- Sr2MgRh4As3 (C222), Au substituting for Rh (site 2 of 3), 1 in 12: HSE (remark: doubtful: it includes the strain energy of another functional's geometry) substitution energy 1.64 eV
- monoclinic Ir₃Y₅ (Cc, monoclinic), Ca substituting for Y (CaY) (5-fold site), substituted fraction x = 1/20: r²SCAN substitution energy 0.56 eV
- orthorhombic GaIn₅P₅Sb (Pmm2, orthorhombic), Se substituting for P (SeP) (site 3 of 5), substituted fraction x = 1/20: MACE-MPA-0 (machine-learned potential) substitution energy -0.35 eV
- cubic AgPt₄La (F-43m, cubic), Cd substituting for Ag (CdAg), substituted fraction x = 1/4: HSE substitution energy -0.85 eV